DFT results

PET-OMat-S+D3(BJ) (machine-learned potential) run on Hg₂AsI₂ (P-1) finished: mean atomic volume = 33.1 Å³ per atom
TM run on MgLu3N (Pm-3m) finished: mean atomic volume = 21.1 Å³ per atom
SevenNet-l3i5 (machine-learned potential) run on LaNiZnGe₂ (I-4m2) finished: mean atomic volume = 18.5 Å³ per atom
GGA-PBEsol run on Al₅N₂As₃ (Imm2) finished: mean atomic volume = 16.8 Å³ per atom